Calculated properties

## Ni-Ir-Sn compound NiIrSn₂ in Pnnm, #58, (010) face, spin polarisation off
r2SCAN+rVV10 results
surface energy: 1.6 J/m2

## KTiO₂(OH)·H₂O(010) slab in P1, #1
r²SCAN results
remark: may be polar
surface energy: 0.4 J/m2

## KLiBaCaH₆(100) slab in F-43m, #216
r²SCAN results
surface energy: 0.4 J/m2

## BiNiO₃ (bismuth nickel oxide) in R3, #146, (0001) face
r2SCAN+U results
surface energy: 0.6 J/m2

## Sc₅Se₆S₂(100) slab in P4₃32, #212
r2SCAN+rVV10 results
surface energy: 0.6 J/m2

## ZnTeO4 in P4/m, (100) surface
r²SCAN results
surface energy: 0.3 J/m2

## BeGeAs₂(114) slab in I-42d, #122
r²SCAN results
remark: may be polar
surface energy: 1.0 J/m2

## ZnGa2SiAs4 in I-42m, (102) surface
r²SCAN results
surface energy: 0.8 J/m2

## PdHf₇O₁₆ (palladium hafnium oxide) in Cc, #9, (010) face
r²SCAN results
surface energy: 1.4 J/m2

## (NH4)2CsAgZn4F12 in Pm, (100) surface
r²SCAN results
surface energy: 0.5 J/m2

## TiTa₃S₆ (titanium tantalum sulfide) in P6₃22, #182, (0001) face
r2SCAN+rVV10 results
surface energy: 0.9 J/m2

## Li₂PrBO₄(310) slab in I-42m, #121
r²SCAN results
remark: perhaps lowered by a distortion
surface energy: 1.0 J/m2

## Mg₂PdAu₅Zn₂Al₂(01-14) slab in P-3m1, #164
r²SCAN results
surface energy: 0.9 J/m2

## Lu3Mg2GaHf2O12 in I41/acd, (100) surface
r²SCAN results
surface energy: 1.5 J/m2

## Zr₂Al₅Ge (zirconium aluminum germanide) in Cmmm, #65, (001) face
GGA-PBEsol results
surface energy: 1.7 J/m2

## scheelite-type YVO4 in I41/a, (001) surface
r2SCAN+U results
surface energy: 0.8 J/m2